Simulation summary

Calculations on the Be_C–Be_C pair in cubic diamond (carbon) (charge +1, spin 1/2, about Cs symmetry, nucleus: C with 4 C at 1.54 Å, 2.45 Å from the atom with the most spin, mean of 2 alike) with r2SCAN on HSE06 geometries (remark: in a test radical the isotropic part was over 25% off the all-electron value) yield an isotropic ¹³C hyperfine coupling a of 15.1 MHz and an axial ¹³C hyperfine coupling b (A∥ = a + 2b) of 4.39 MHz.
Calculations on Ti on Si's site next to interstitial H in 4H-SiC (P63mc) (4H polytype, charge 0, spin 1/2, on the quasi-cubic site of Si, about Cs symmetry, nucleus: C with 3 Si at 1.84 Å and 1 Ti at 2.09 Å, 2.09 Å from the atom with the most spin) with PBEsol on HSE06 geometries (remark: this charge is never the stable one) yield an isotropic ¹³C hyperfine coupling a of -7.61 MHz, an axial ¹³C hyperfine coupling b (A∥ = a + 2b) of 2.83 MHz and a net spin on the atom (in its Voronoi cell) of 0.029 electrons.